We ran r²SCAN+rVV10 on rescaled rev-vdW-DF2 geometries on N diffusion into the Si-terminated C54-TiSi2(111) surface (axes a < b < c, 1.5 N atoms/nm², from its most stable site on the surface to that up to 2.15 Å deep) (remark: not checked against measurements; the clean surface is partly reconstructed) and found that its overall activation energy (no ZPE) is 1.36 eV. We ran HSE on a Ga antisite on the N site in gallium nitride (charge -1, spin 1/2, about Cs symmetry, nucleus: Ga with 4 Ga at 2.20 to 2.26 Å, part of the defect and with the most spin) and found that its nuclear quadrupole coupling constant (NQCC) of gallium-69 is 78.3 MHz, its nuclear quadrupole coupling asymmetry η is 0.02, its ∫(ρ↑ − ρ↓) dV over the atom's Voronoi cell is 0.337 electrons, its atomic s spin population ρs (PAW sphere) is 0.002 electrons, its net p-electron spin within the atom's projector augmented-wave sphere is 0.240 electrons and its d-projected spin magnetization within the atom's PAW sphere is 0.005 electrons. We ran RPBE on r²SCAN geometries on K at an Ta site in a-TaN (average over sites) (remark: not checked against measurements; a learned potential made the glass; some hops differ from the host atom's; some hops don't start from their lowest state; only 2 sites gave a value; sites were chosen for an easy hop of the host's atom) and found that its binding energy to a neighboring Ta vacancy (positive = attractive) is 1.52 eV. When the surface reaction CH2C(O)CHC(CH)O(ads) + O(ads) → CH2C(O)CHC(C)O(ads) + OH(ads) on Co(0001) is calculated with RPBE//rev-vdW-DF2, the reaction barrier referenced to the separately adsorbed reactants is 1.48 eV. We ran r²SCAN+rVV10 on the removal of one surface atom as H2O(g) on rearranged form of fluorinated β-Ga2O3(010), with terminal F and bridging F, after adsorbing 2.9 HF per nm² (1.37 nm² cell) (remark: not checked against measurements; a rebuilt layer, which a real surface needn't reach; an upper bound) and found that its minimum removal energy over the sites sampled, any ligands coming from the surface is 1.65 eV. When an isolated system of one neutral yttrium atom and one neutral iridium atom (lowest-lying state found, central collision (b = 0), energy in the centre-of-mass frame) is calculated with scalar-relativistic MP2 (remark: not checked against measurements), the r_min(E = 300 eV) is 0.946 angstrom. When the reaction Al(Cp)* → Al* + (Cp)* on Al-terminated Al3Ti(110) is calculated with r²SCAN+rVV10//rev-vdW-DF2 (remark: this method puts whole depositions too far uphill), the energy change of the surface reaction, each species adsorbed on its own is 0.59 eV. When an O atom (bonded to 2 In and 1 Zn; 2.58 Å from the defect) at interstitial H (charge +1; as a hydroxyl; nearest metals In at 2.6 Å, Ga at 2.6 Å, In at 2.8 Å, In at 3.1 Å and In at 3.1 Å) in amorphous multicomponent oxide with In, Ga and Zn cations in a mole ratio of 3:2:1 is calculated with r²SCAN (remark: not checked against measurements; a learned potential made the glass; includes a lasting rearrangement of the glass; without the cell's charged background, about 0.2 eV higher per unit of positive charge; with the core hole its sign may differ), the O 1s XPS binding energy shift (initial-state approximation) referenced to the mean of all O sites in the defect-free film is -0.25 eV and the initial-state O 1s core-level shift (CLS) from the same atom's binding energy in the pristine structure is -0.28 eV.